DFT results

The V_O–V_O complex in α-Al₂O₃ (net spin 0 μB at charge +2 and 1 μB at charge +1) was studied in HISS (remark: such values missed their lab check), where its Franck–Condon energy EFC in final charge state +2, from the ground-state geometry of initial charge state +1 equals 1.20 eV, its Huang–Rhys factor for lattice relaxation after the charge-state change +1 → +2, evaluated in charge state +2 equals 18, its effective mode energy in charge state +2, one-dimensional +2/+1 configuration coordinate equals 56 meV, its Franck–Condon energy EFC in final charge state +1, from the ground-state geometry of initial charge state +2 equals 1.18 eV, its Huang–Rhys factor for lattice relaxation after the charge-state change +2 → +1, evaluated in charge state +1 equals 18 and its effective mode energy in charge state +1, one-dimensional +2/+1 configuration coordinate equals 55 meV.
The V_Si–Hᵢ complex in alpha-quartz SiO₂ (P3₂21) (net spin 1 μB at charge 0 and 0 μB at charge -1, in a metastable form at charge 0 and -1) was studied in HSE06 hybrid DFT (remark: such values missed their lab check), where its Franck–Condon energy EFC in final charge state 0, from the ground-state geometry of initial charge state -1 equals 1.51 eV, its Huang–Rhys factor for lattice relaxation after the charge-state change -1 → 0, evaluated in charge state 0 equals 40, its effective mode energy in charge state 0, one-dimensional 0/-1 configuration coordinate equals 32 meV, its Franck–Condon energy EFC in final charge state -1, from the ground-state geometry of initial charge state 0 equals 1.58 eV, its Huang–Rhys factor for lattice relaxation after the charge-state change 0 → -1, evaluated in charge state -1 equals 37 and its effective mode energy in charge state -1, one-dimensional 0/-1 configuration coordinate equals 36 meV.
The N_C–Hᵢ complex in cubic diamond (C) (net spin 1 μB at charge +1 and 0 μB at charge 0) was studied in HISS (remark: such values missed their lab check), where its Franck–Condon energy EFC in final charge state +1, from the ground-state geometry of initial charge state 0 equals 0.58 eV, its Huang–Rhys factor for lattice relaxation after the charge-state change 0 → +1, evaluated in charge state +1 equals 4.1, its effective mode energy in charge state +1, one-dimensional +1/0 configuration coordinate equals 141 meV, its Franck–Condon energy EFC in final charge state 0, from the ground-state geometry of initial charge state +1 equals 0.85 eV, its Huang–Rhys factor for lattice relaxation after the charge-state change +1 → 0, evaluated in charge state 0 equals 5.7 and its effective mode energy in charge state 0, one-dimensional +1/0 configuration coordinate equals 151 meV.
C_La in hexagonal La₂O₃ (net spin 1 μB at charge -2 and 2 μB at charge -3, in a metastable form at charge -3) was studied in r2SCAN meta-GGA (remark: it has rearranged away from the named sites; one charge is never the lowest (negative U); the same atoms are lower as another defect; from an extrapolated curve; such values missed their lab check), where its Franck–Condon energy EFC in final charge state -3, from the ground-state geometry of initial charge state -2 equals 0.79 eV and its Huang–Rhys factor for lattice relaxation after the charge-state change -2 → -3, evaluated in charge state -3 equals 26.
Within r2SCAN meta-GGA, Zr on Hf's site next to Zr on Hf's site in monoclinic HfO2 (P21/c) (net spin 0 μB at charge 0 and 1 μB at charge -1) (remark: one charge would lose its carrier to a band; such values missed their lab check) is found to have a Franck–Condon energy EFC in final charge state 0, from the ground-state geometry of initial charge state -1 of 0.77 eV, a Huang–Rhys factor for lattice relaxation after the charge-state change -1 → 0, evaluated in charge state 0 of 17, an effective mode energy in charge state 0, one-dimensional 0/-1 configuration coordinate of 37 meV and an effective mode energy in charge state -1, one-dimensional 0/-1 configuration coordinate of 28 meV.
Within DD-r²SCAN, Ta_Hf in HfZrO₄ (Pc) (net spin 2 μB at charge -1 and 1 μB at charge -2) (remark: one charge is never the lowest (negative U); such values missed their lab check) is found to have a Franck–Condon energy EFC in final charge state -1, from the ground-state geometry of initial charge state -2 of 1.68 eV, a Huang–Rhys factor for lattice relaxation after the charge-state change -2 → -1, evaluated in charge state -1 of 66, an effective mode energy in charge state -1, one-dimensional -1/-2 configuration coordinate of 22 meV and an effective mode energy in charge state -2, one-dimensional -1/-2 configuration coordinate of 23 meV.
Within HSE06 hybrid DFT, the Au_Si–Se_Si complex in diamond cubic Si (net spin 1 μB at charge 0 and 0 μB at charge -1) (remark: such values missed their lab check) is found to have a Franck–Condon energy EFC in final charge state 0, from the ground-state geometry of initial charge state -1 of 0.15 eV, a Huang–Rhys factor for lattice relaxation after the charge-state change -1 → 0, evaluated in charge state 0 of 9.5, an effective mode energy in charge state 0, one-dimensional 0/-1 configuration coordinate of 16 meV, a Franck–Condon energy EFC in final charge state -1, from the ground-state geometry of initial charge state 0 of 0.13 eV, a Huang–Rhys factor for lattice relaxation after the charge-state change 0 → -1, evaluated in charge state -1 of 8.8 and an effective mode energy in charge state -1, one-dimensional 0/-1 configuration coordinate of 15 meV.
As on In's site in zinc-blende InP (F-43m) (net spin 0 μB at charge +2 and 1 μB at charge +1) was studied in HSE06 hybrid DFT (remark: such values missed their lab check), where its Franck–Condon energy EFC in final charge state +2, from the ground-state geometry of initial charge state +1 equals 0.26 eV, its Huang–Rhys factor for lattice relaxation after the charge-state change +1 → +2, evaluated in charge state +2 equals 10, its effective mode energy in charge state +2, one-dimensional +2/+1 configuration coordinate equals 25 meV, its Franck–Condon energy EFC in final charge state +1, from the ground-state geometry of initial charge state +2 equals 0.27 eV, its Huang–Rhys factor for lattice relaxation after the charge-state change +2 → +1, evaluated in charge state +1 equals 11 and its effective mode energy in charge state +1, one-dimensional +2/+1 configuration coordinate equals 24 meV.
Within HSE06 hybrid DFT, Be_Zr in monoclinic ZrO₂ (P2₁/c) (net spin 1 μB at charge -1 and 0 μB at charge -2) (remark: it has rearranged away from the named sites; one charge is never the lowest (negative U); from an extrapolated curve; such values missed their lab check) is found to have a Franck–Condon energy EFC in final charge state -1, from the ground-state geometry of initial charge state -2 of 1.14 eV and a Huang–Rhys factor for lattice relaxation after the charge-state change -2 → -1, evaluated in charge state -1 of 28.
Within r²SCAN with HSE06 band edges, Ba on Ge's site in diamond-cubic Ge (Fd-3m) (remark: an unsure finite-size correction; not converged with the cell's size; a charge may not be stable; unreliable, as a larger cell changes the relaxation energy greatly; this method missed its lab check on levels) is found to have a relaxation energy for electron capture in charge state 0 of 0.13 eV.
The N_O–V_Ga complex in beta-Ga₂O₃ (on the Ga site with 4 O neighbours at a mean 1.84 Å and the O site with 3 Ga neighbours at a mean 1.87 Å, net spin 1 μB at charge +1 and 2 μB at charge 0, in a metastable form at charge +1) was studied in r2SCAN meta-GGA (remark: it has rearranged away from the named sites; the same atoms are lower as another defect; one charge is never the lowest (negative U); from an extrapolated curve; such values missed their lab check), where its Franck–Condon energy EFC in final charge state 0, from the ground-state geometry of initial charge state +1 equals 3.67 eV.
The P_N–V_N complex in hexagonal GaN (net spin 0 μB at charge +3 and 1 μB at charge +2) was studied in DD-r²SCAN (remark: one charge is never the lowest (negative U); such values missed their lab check), where its Franck–Condon energy EFC in final charge state +3, from the ground-state geometry of initial charge state +2 equals 0.84 eV, its Huang–Rhys factor for lattice relaxation after the charge-state change +2 → +3, evaluated in charge state +3 equals 39, its effective mode energy in charge state +3, one-dimensional +3/+2 configuration coordinate equals 19 meV, its Franck–Condon energy EFC in final charge state +2, from the ground-state geometry of initial charge state +3 equals 0.93 eV, its Huang–Rhys factor for lattice relaxation after the charge-state change +3 → +2, evaluated in charge state +2 equals 39 and its effective mode energy in charge state +2, one-dimensional +3/+2 configuration coordinate equals 21 meV.